Calculated properties

the aqueous half-reaction [Co(OH)2(H2O)4]⁺ + e⁻ ⇌ [Co(OH)2(H2O)4] | ωB97M-V/SMD//B3LYP-D4 with no outer waters and a literature proton hydration energy (remark: this method missed its lab check; the method's mean absolute error on like measurements is 0.49 V) | standard reduction potential vs SHE 1.25 V